With r2SCAN on HSE06 geometries, we obtain for Mn on Ga's site next to a vacancy of Ga in wurtzite GaN (space group P63mc) (charge -2, spin 3/2, about Cs symmetry, nucleus: Ga with 4 N at 1.85 to 1.98 Å, 3.17 Å from the atom with the most spin, mean of 2 alike) (remark: may be spin-contaminated) a ⁶⁹Ga quadrupolar coupling constant C$_{Q}$ of -30.8 MHz and an integrated spin magnetization in the atom's Voronoi volume of 0.011 electrons.
With DD-PBE0 on HSE06 geometries, we obtain for N on O's site next to S on O's site in β-Ga2O3 (space group C2/m) (charge 0, spin 1/2, on the O site with 3 Ga at a mean 1.91 Å and the O site with 3 Ga at a mean 1.87 Å, about C1 symmetry, nucleus: Ga with 1 N at 1.94 Å and 5 O at 1.95 to 2.14 Å, 1.94 Å from the atom with the most spin) (remark: this charge is never the stable one) a ⁶⁹Ga quadrupolar coupling constant C$_{Q}$ of -27.7 MHz and an integrated spin magnetization in the atom's Voronoi volume of -0.004 electrons.